First-principles data

c-In$_{2}$O$_{3}$, point defect Mn$_{In}$, charge state 0, S = 2, In site with 6 O neighbors at 2.19 Å on average, approximate C2 symmetry
functional: DD-PBE0 on HSE06 geometries
total spin population on the In atoms: 0.03 electrons
total spin population on the Mn atoms: 3.87 electrons
total spin population on the O atoms: 0.10 electrons